{"formula": "Bi2Ge3S6", "sg": "R3m", "xc": "r2SCAN+rVV10", "first-neighbor distance r(Ge–S) [Å]": 2.49, "first-neighbor distance r(Bi–S) [Å]": 2.71}
{"formula": "Ti2Co", "sg": "Fd-3m", "xc": "r²SCAN", "first-neighbor distance r(Ti–Co) [Å]": 2.47}